Calculated properties

Cd on C's site in C (space group Fd-3m) (charge +1, spin 3/2, about Td symmetry) was studied in PBEsol on HSE06 geometries (remark: such values missed their lab check; not corrected for spin contamination; values under 150 MHz may be the supercell's), where its spin-spin contribution to the zero-field splitting D equals 0.00 MHz and its magnitude of the spin-spin contribution to the fine-structure parameter E equals 0.00 MHz.